DFT results

Experiment gives C (P63/mmc) a bulk modulus of 36 GPa (graphite). Within rev-vdW-DF2, graphite (C) in P63/mmc is found to have a K0 of 160 GPa.
Within GGA-PBEsol, AlBAs2 in #115 (uniaxial strain ∥ [100]: +1%) is found to have a K0 of 94 GPa.
K4ZnAsP in R3m was studied in GGA-PBE, where its K0 equals 16 GPa.
Na8S3O in Pm-3m was studied in GGA-PBE, where its K0 equals 30 GPa.
CsCl-type ScCd was studied in LDA, where its K0 equals 85 GPa.
InGa2AlP4 in #111 was studied in GGA-PBEsol, where its K0 equals 80 GPa.
Experiment gives Si (Fd-3m) a bulk modulus of 99 GPa (experimental reference value). lonsdaleite silicon was studied in GGA-PBEsol, where its K0 equals 93 GPa.
HfNbC2 in #164 was studied in GGA-PBEsol, where its K0 equals 256 GPa.
Within PET-MAD-S 1.6 (machine-learned potential), W2MoN3 in #187 is found to have a K0 of 320 GPa.
Within PET-OMAD-S (machine-learned potential), LaPb3 in #221 is found to have a K0 of 45 GPa.
Experiment gives NaCl (Fm-3m) at ambient pressure a bulk modulus of 24 GPa (300 K). rock-salt sodium chloride (at a pressure of 2 GPa) was studied in GGA-PBEsol, where its K0 equals 36 GPa.
SrMoS4 in #88 was studied in PET-OMAD-S (machine-learned potential), where its K0 equals 37 GPa.
AuGaPAs in #156 was studied in SevenNet-0 (machine-learned potential) (remark: doubtful: it relaxed to a cell whose proportions differ from the given one's by over 8%), where its K0 equals 74 GPa.
Within GGA-PBEsol, Cs4H3F in #221 is found to have a K0 of 13 GPa.
PtRhCu2 in I-4m2 was studied in GGA-PBEsol, where its K0 equals 224 GPa.
Within GGA-PBEsol, Ge5Sn in #119 is found to have a K0 of 61 GPa.
ordered Zr0.5Ti0.5N in #123 was studied in PET-OMAD-S (machine-learned potential), where its K0 equals 256 GPa.
GaB2As2Sb in #119 was studied in PET-OMat-S (machine-learned potential), where its K0 equals 88 GPa.
ordered K0.5Na0.5Cl in #123 was studied in GGA-PBEsol, where its K0 equals 22 GPa.
Li4Cl3F in #221 was studied in GGA-PBEsol, where its K0 equals 39 GPa.
Within GGA-PBEsol, Hf4Si3GeS4 in #121 is found to have a K0 of 147 GPa.
As measured, ZrSiO4 (I41/amd) has a bulk modulus of 227 GPa (zircon, single crystal, 298 K, assumed K' of 6.5; data considered anomalous, high-pressure X-ray diffraction). zircon-type ZrSiO4 was studied in GGA-PBEsol, where its K0 equals 221 GPa.
Within GGA-PBEsol, ordered Cd0.5Hg0.5S in #156 is found to have a K0 of 61 GPa.
Within GGA-PBEsol, HfZrSi2O8 in #119 is found to have a K0 of 228 GPa.